First-principles data

ordered In<sub>0.5</sub>Ga<sub>0.5</sub>Te (P4/mmm), pressure: 6 GPa
functional: DFT (r2SCAN)
change in cell volume: -9.405 %

MgTi<sub>5</sub> (P-6m2), pressure: 5 GPa
functional: DFT (r2SCAN)
change in cell volume: -4.603 %

ScAl<sub>2</sub>N<sub>3</sub> (P3m1), pressure: 8 GPa
functional: DFT (r2SCAN)
change in cell volume: -3.995 %

ZrHf<sub>2</sub>SSe<sub>5</sub> (P3m1), pressure: 1 GPa
functional: r2SCAN+rVV10
change in cell volume: -2.930 %